Calculated properties

* InAl3AsPSb2 in I2_12_12_1, No. 24: PBEsol formation energy -0.2 eV per atom
* Mg6Co4ZnCdSi4 in Cm, No. 8: PBEsol volume 15 Å³ per atom
* PdHgIn4 in P4/mmm, No. 123: HSE06 density of states within about 0.2 eV of the Fermi level 0.296 states/eV per atom
* In4Al2P3Sb2As in R3, No. 146, -1.5% (10-10) biaxial strain: PET-OMat-S+D3(BJ) (machine-learned potential) energy relative to the unstrained cell 3.829 meV/atom, mean in-plane stress, positive in tension -1.512 GPa
* La2Rh4CoBi3 in P-4m2, No. 115: HISS magnetic moment 0.3 μB per atom
* lithium hexafluorostannate in P-31m, No. 162, constrained to the Li2PbF6 lattice: r2SCAN calculated smallest direct gap 6.154 eV
* CoNi7 in Fm-3m, No. 225: optB86b-vdW density of states within about 0.2 eV of the Fermi level 1.602 states/eV per atom, spin polarisation near the Fermi level -79.53 %, largest spin moment on one atom 1.692 μB
* Ag2NiGeSe4 in I-4, No. 82, spin-polarized, FM: HSE06 magnetic moment 0.2 μB per atom
* Hg6TeS3Se2, isolated sheet: SCAN (remark: doubtful) ionization energy 5.4 eV
* AgAuNiSn in P3m1, No. 156, P = 10 GPa: r²SCAN-L volume 16 Å³ per atom
* B13O2 in R-3m, No. 166: MACE-MPA-0 (machine-learned potential) (remark: doubtful: it relaxed to a cell whose proportions differ from the given one's by over 8%) volume 7 Å³ per atom
* IrPt in Pm-3m, No. 221: PBEsol formation energy 0.4 eV per atom